Computed values

crystal & space group & case & method & result \\
\hline
ZrTaN₃ & Pnma & gap: HSE06, wavelength: 589, thickness: 500 & r2SCAN with independent particles and HSE06's gap & polarization anisotropy of the absorption onset 0.26 eV; absorption coefficient at 589 nm 0.14 per μm; theoretical maximum solar cell efficiency for a film 500 nm thick 15.0 %; ε∞ (IPA) 10.23 \\
YBeScO₄ & Pnma & gap: HSE06, wavelength: 589, thickness: 500 & r2SCAN with independent particles and HSE06's gap & polarization anisotropy of the absorption onset 0.13 eV; absorption coefficient at 589 nm 0.00 per μm; theoretical maximum solar cell efficiency for a film 500 nm thick 0.0 %; ε∞ (IPA) 3.47; νd 49.5 \\
CsPbBiF₆ & P1̄ & gap: HSE06, wavelength: 589, thickness: 500 & r2SCAN with independent particles and HSE06's gap & polarization anisotropy of the absorption onset 0.16 eV; absorption coefficient at 589 nm 0.00 per μm; ε∞ (IPA) 2.83; νd 40.9 \\
TlInCl₂ & Pnma & gap: HSE06, wavelength: 450, thickness: 500 & r2SCAN+rVV10 with independent particles and HSE06's gap & polarization anisotropy of the absorption onset 0.65 eV; absorption coefficient at 450 nm 4.04 per μm; theoretical maximum solar cell efficiency for a film 500 nm thick 11.3 %; ε∞ (IPA) 5.51 \\